{"formula": "KLaZr₂O₆", "sg": "P4/mmm, tetragonal", "xc": "GGA-PBEsol", "E_f [eV atom⁻¹]": -3.30}
{"formula": "Mg2GdAg9", "sg": "P63/mmc", "xc": "PBE+U", "E_f [eV atom⁻¹]": -0.11}
{"formula": "TiMoAl₆", "sg": "P4/mmm, tetragonal", "xc": "PET-OMat-S (machine-learned potential)", "E_f [eV atom⁻¹]": -0.35}
{"formula": "ordered W₀.₂₅Mo₀.₇₅S₂", "sg": "P6̄m2, hexagonal", "xc": "rev-vdW-DF2", "E_f [eV atom⁻¹]": -1.02}
{"formula": "AuVO₂", "sg": "R3̄m, rhombohedral", "xc": "r²SCAN", "remark": "doubtful: it includes the strain energy of another functional's geometry", "E_f [eV atom⁻¹]": -1.72}
{"formula": "cubic BaSi2", "sg": "P4132", "xc": "GGA-PBE", "E_f [eV atom⁻¹]": -0.36, "measured": "BaSi2 (Pnma): formation enthalpy = -36.6 kcal/mol (298 K)"}
{"formula": "ZrSiGeC", "sg": "R3m, rhombohedral", "xc": "PW91", "E_f [eV atom⁻¹]": -0.03}
{"formula": "La₂NiZnS₆", "sg": "R3̄, rhombohedral", "xc": "GGA-PBE", "E_f [eV atom⁻¹]": -1.18}
{"formula": "ZrTiSn₂S₈", "sg": "P2/m, monoclinic", "xc": "PBE+D3(BJ)", "E_f [eV atom⁻¹]": -0.95}
{"formula": "Pd₂Ni₂GeSi₃", "sg": "Pm, monoclinic", "xc": "GGA-PBE", "E_f [eV atom⁻¹]": -0.46}
{"formula": "Ge₂CO₆", "sg": "C2, monoclinic", "xc": "GGA-PBE", "E_f [eV atom⁻¹]": -1.33}
{"formula": "Ti₄In₂CO", "sg": "P3̄m1, trigonal", "xc": "GGA-PBEsol", "E_f [eV atom⁻¹]": -1.10}